Simulation summary

We ran r2SCAN+rVV10 on tetragonal Zn$_{3}$BeSe$_{4}$ (zinc beryllium selenide) in I-42m and found that its K$_{0}$ is 71 GPa.
We ran r2SCAN+rVV10 on monoclinic ZrGeTe$_{3}$ in C2/m and found that its K$_{0}$ is 28 GPa.
When rhombohedral Ho$_{3}$CrO$_{6}$ (holmium chromium oxide) in R-3 is calculated with r2SCAN+U, the volume is 13.2 Å3/atom.
When the (102) facet of monoclinic Ti$_{2}$NbO$_{5}$ (titanium niobium oxide) in C2/m is calculated with r2SCAN, the work function φ is 3.30 eV.
We ran r2SCAN+rVV10 on tetragonal SrCoSi (strontium cobalt silicide) in P4/nmm and found that its shear modulus is 31 GPa and its Young's modulus of elasticity is 76 GPa.
When monoclinic ordered MgSnAs$_{0.5}$P$_{1.5}$ in C2 (temperature: 300) is calculated with Boltzmann equation in PET-MAD, on a structure that the potential relaxed and DFT didn't, the κ$_{C}$/(κ$_{P}$ + κ$_{C}$) at 300 K (phonon BTE, ML potential) is 0.53 %, the Γ$_{4ph}$/Γ$_{total}$ of heat-carrying modes (300 K, BTE, ML potential) is 7.8 %, the MLIP-BTE mean free path Λ$_{50}$ at 50% thermal conductivity accumulation at 300 K is 203.7 nm, the 300 K lattice thermal conductivity (LTC) along a from the Peierls–Boltzmann equation using a machine-learned potential is 14.66 W/mK, the κ$_{lat}$ along the b axis at 300 K from the phonon Boltzmann equation with a machine-learned potential is 12.63 W/mK and the κ$_{L}$ along c at 300 K (MLIP-BTE) is 13.24 W/mK.
We ran HSE06 on Ba3PdBi2 in Pnma and found that its computed E$_{g}$^dir is 0.63 eV.
We ran BEEF-vdW, on RPBE's structures on the (001) facet of orthorhombic Ti$_{2}$TcSi$_{6}$ (titanium technetium silicide) in C222 (slab: large) and found that its adsorption energy ΔE_S calculated with the BEEF-vdW functional is -1.93 eV.
We ran r2SCAN with spin-orbit coupling, by independent particles and with the shift to HSE06's gap, where absorption reaches 1 per μm on chalcopyrite magnesium silicon phosphide (gap: HSE06, wavelength: 589, thickness: 500) (remark: 0.89 eV above the gap) and found that its photon energy at α = 1 × 10⁴ cm⁻¹ including spin-orbit coupling (SOC) is 2.85 eV.
When tetragonal YTiGe (yttrium titanium germanide) in I4/mmm is calculated with vdW-DF-cx, the theoretical density is 5.68 g/cc.
When tetragonal Y-Hf-In compound YHf$_{2}$In$_{4}$ in I4/mmm is calculated with r2SCAN+rVV10, the theoretical density is 9.27 g/cc, the formation energy with respect to competing phases is 24 meV atom⁻¹, the crystal binding energy relative to isolated atoms is 4.44 eV per atom and the DOS at E$_{F}$ is 0.43 per eV per atom.
When rhombohedral CaMnTi$_{2}$O$_{6}$ (calcium manganese titanium oxide) in R3 is calculated with r2SCAN+U, the shear modulus is 68 GPa and the Young's modulus of elasticity is 179 GPa.
We ran r2SCAN on the (110) surface of CaY2Ge4O12 in P4/nbm (remark: may be polar) and found that its specific surface energy is 1.56 J m⁻².
When ilmenite-type zinc metatitanate in R-3 is calculated with an optimally tuned hybrid (PBE-based), the short-range HFX fraction α$_{SR}$ (tuned) is 22.1 % and the ⟨r²⟩ − ⟨r⟩² of the Wannier function used for tuning is 1.07 Å².
We ran r2SCAN on the Se interstitial in orthorhombic Zr$_{4}$N (zirconium nitride) in Cmce and found that its E$_{bind}$ (single Se interstitial) is 1.53 eV, its ΔV on adding one Se atom is 22.0 Å3 and its change in total cell magnetisation on addition of one selenium atom is 0.00 Bohr magnetons.
We ran r2SCAN on hexagonal ErZnGe (erbium zinc germanide) in P6$_{3}$/mmc and found that its volume is 19.6 Å3/atom.
When orthorhombic Pr$_{2}$Zr$_{3}$O$_{8}$Br$_{2}$ in Pbcn is calculated with r2SCAN, the shear modulus is 41 GPa and the Young's modulus of elasticity is 102 GPa.
When an Ag dopant on a Ca site in monoclinic calcium gallate is calculated with r2SCAN, against HSE06's band edges, the donor ionization energy ΔE$_{D}$ from the conduction band edge is 3.60 eV, the E$_{A}$ − E$_{V}$ is 2.37 eV and the energy separation between the deepest defect level and the nearest band edge is 2.37 eV.
We ran r2SCAN on a neutral O vacancy in CsAlSiO4 in Pnma (O-rich) and found that its E$_{f}$ is 5.97 eV.
When the (01-13) facet of trigonal LaScNiP$_{2}$ (lanthanum scandium nickel phosphide) in P-3m1 (ISPIN = 1) is calculated with r2SCAN, the work function φ is 3.71 eV.
When the (100) facet of tetragonal GaGe$_{2}$Bi in I-42d is calculated with r2SCAN+rVV10, the specific surface energy is 0.73 J m⁻².
We ran r2SCAN on the (10-11) facet of rhombohedral LiSr$_{3}$TaO$_{6}$ (lithium strontium tantalum oxide) in R-3c (remark: may be polar) and found that its specific surface energy is 1.15 J m⁻².
We ran r2SCAN on cubic Cu-Al compound Cu$_{4}$Al in P2$_{1}$3 and found that its volume is 12.2 Å3/atom.
We ran r2SCAN on orthorhombic Sm-Ir compound Sm$_{3}$Ir in Pnma (remark: 4f moments left out) and found that its maximum local magnetic moment is 0.04 Bohr magnetons, its magnetisation μ$_{0M}$ is 0.03 T and its spin polarization ratio at the Fermi energy (absolute value) is 5 %.